Simulation summary

According to PET-OMAD-S (machine-learned potential), SrZn2Al5 [Immm] has a cell volume per atom of 19 Å^3/atom. According to PBEsol, CaRhZn [Pnma] has a cell volume per atom of 19 Å^3/atom. At the PBEsol level, a neutral W antisite on the Ge site in WCoGe2Si2 [P4/mmm] (24 atoms per supercell) shows a DOS near E_F (about ±0.4 eV) of 0.390 states/eV per atom. According to PBEsol, BiIn2GaS6(010) surface [P21/m] (thickness t = 5.7 Å) has an E_surf of 0.5 J m⁻². At the TM level, WRuB4(11-20) surface [P-6m2] (thickness t = 8.7 Å) (remark: doubtful: it includes the strain energy of another functional's geometry) shows an E_surf of 3.6 J m⁻². According to r2SCAN, Mg2Hf2Pt4SbAs3 [C2] has a ΔH_f of -0.9 eV per atom. At the r2SCAN level, vanadium at the Ta position in TaIrSi [Pnma] (1/8 substitution) shows a substitution energy E_sub of 0.6 eV. According to HSEsol, a (010) film of GaAl2N3 (about 14 Å thick ({110} on the underlying cubic axes), with B for the outermost Al) has a theoretical minimum direct energy gap of 3.233 eV. At the BEEF-vdW level, a neutral Zn antisite on the Al site (next to 4 Ag, 3 Al and 5 Zn) in Ag3Zn4Al4 [P-1] (33 atoms per supercell) shows a DOS near E_F (about ±0.4 eV) of 0.309 states/eV per atom. At the PBEsol+D3 level, Mg2CdHg5S8 [I-42m] (remark: doubtful: it includes the strain energy of another functional's geometry) shows a ΔH_f of -0.7 eV per atom. At the r2SCAN level, Si substituting for Ge in CrCoGe [P63/mmc] (1 in 12) shows a length of lattice vector a of 4.042 Å, a cell length c of 5.294 Å, a doped-site bond distance d_avg, averaged over the 11 nearest neighbours of 2.549 Å and a relative change in volume per atom of -0.579 %. According to HSEsol, AuCu2Sn4(10-11) surface [R-3m] (thickness t = 11.2 Å) has a theoretical bandgap of 0.0 eV. At the HSE06+BSE level, CsTaAs2O8 [C2/m] shows an E_b (lowest direct exciton) of 1.204 eV, a lowest bright exciton energy of 3.949 eV and a refractive index n at 589 nm with electron-hole interaction of 1.852. According to PET-MAD-S 1.6 (machine-learned potential), CsKAc2Cl8 [Imma] has a ΔH_f of -2.6 eV per atom. According to SevenNet-l3i5 (machine-learned potential), Ba4Co4Si3Ge [I4mm] (remark: doubtful: it relaxed to a cell whose proportions differ from the given one's by over 8%) has a polycrystalline shear modulus in the Voigt-Reuss-Hill approximation of 15.87 GPa, a Young's modulus E in the Hill approximation of 41.73 GPa, a maximum phonon frequency at Γ (simulation cell) of 325.3 1/cm, a VRH Poisson's ratio of 0.315, a speed of sound (longitudinal, polycrystalline) of 3.340 km/s and a S-wave velocity of the polycrystalline material of 1.736 km/s. At the r2SCAN level, FrSnBr3 [Pm-3m] shows a ΔH_f of -1.4 eV per atom. At the HSE06 level, a neutral In antisite on the P site (site 1 of 3) in In5AlP4Sb2 [Pmm2] (24 atoms per supercell) shows a theoretical E_LUMO − E_HOMO of 0.000 eV and a largest atomic spin magnetic moment of 0.000 Bohr magnetons. According to r2SCAN, GdCoC [P42/mmc] has a DOS near E_F (about ±0.4 eV) of 0.474 states/eV per atom, a DOS spin polarization near E_F of -28.80 % and a largest atomic spin magnetic moment of 6.954 Bohr magnetons. At the r2SCAN level, La3PSe2 [P-3m1] shows a DOS near E_F (about ±0.4 eV) of 0.511 states/eV per atom. At the MACE-MPA-0 (machine-learned potential) level, Au at the Zn position (site 1 of 2) in SrAg6Zn6 [C2/m] (1/12 substitution) shows a substitution energy E_sub of -0.4 eV. At the PBEsol level, a neutral interstitial O atom in HfTi3VN5 [Cm] (30-atom cell, chemical potentials of the pure elements) shows a ΔE_f of 1.4 eV. According to HSE06, a neutral Zn-site vacancy in PtAu2Zn [P4/mmm] (32 atoms per supercell) has a DOS near E_F (about ±0.4 eV) of 0.163 states/eV per atom. At the r2SCAN+SOC level, the (100) surface of Y2IrSi2 [P4/mbm] (9.7 Å film) shows a DOS near E_F (about ±0.2 eV) of 0.614 states/eV per atom. At the HSE06 level, a thin (100)-oriented layer of Fe10Si (≈10-Å-thick layer) shows a vacuum work function of 3.8 eV.